DFT results

Task: estimate the DFT-HSE06 result for Ag$_\text{Si}$ in zinc-blende SiC (3C polytype, q = 0, S = 3/2, ~T$_d$).
Answer: combined contribution of all silver atoms to the net spin magnetisation 0.45 electrons, combined contribution of all carbon atoms to the net spin magnetisation 2.37 electrons and combined contribution of all silicon atoms to the net spin magnetisation 0.18 electrons